Computed values

Cd6SSe4Te (P3m1) / MACE-MPA-0 (machine-learned potential) / formation energy: -0.6 eV per atom
antiperovskite Co4N, at a pressure of 12 GPa / r2SCAN / net magnetic moment μ: 1.3 μ_B/atom
L12 FePd3, at a pressure of 7.5 GPa / LDA (remark: doubtful) / average Fermi velocity: 2.486 10⁵ m/s
Cs2GeClBr3 (Immm), -2% biaxial strain in the (001) plane / PBEsol / m_h* (harmonic average over directions): 0.130 m0 / strain energy: 4.852 meV atom⁻¹ / average in-plane stress (σ_xx + σ_yy)/2 (tensile > 0): -1.096 GPa
La2Sn2O7 (Fd-3m) / PBE0 / computed band gap: 5.2 eV; vs expt.: band gap = 4.5 eV (pyrochlore)
Pt5SnSb (P4/mmm), at a pressure of 6 GPa / r2SCAN / ΔV/V: -2.790 %
B5P3As2 (C2) / PET-MAD-S 1.6 (machine-learned potential) (remark: without LO-TO splitting) / ω_max(Γ): 772 cm-1
Ni2SiO4 (Fd-3m), biaxially strained by +3% in the (001) plane / PBEsol / net magnetic moment μ: 0.6 μ_B/atom
ordered Si1.5Ge0.5C (C222), at a pressure of 9 GPa / r2SCAN / average DOS within approximately ±0.4 eV of the Fermi level: 0.083 states/eV per atom
Pb2HgZnS4 (R3m) / MACE-MPA-0 (machine-learned potential) / formation energy: -0.4 eV per atom
C6H6S6 (P21/c) / r²SCANh / computed minimum direct band gap: 3.386 eV
Pb3S2Te (C2/m), C2/m site ordering / optPBE-vdW / computed band gap: 0.6 eV